DFT results

Calculations on Fe<sub>2</sub>MnMg<sub>2</sub>H<sub>10</sub> [P1] with r²SCAN yield a formation energy of -0.20 eV per atom. With HSE, we obtain for AlMg<sub>2</sub>TlTe<sub>4</sub> [I-42m] a calculated E<sub>gap</sub> of 1.63 eV.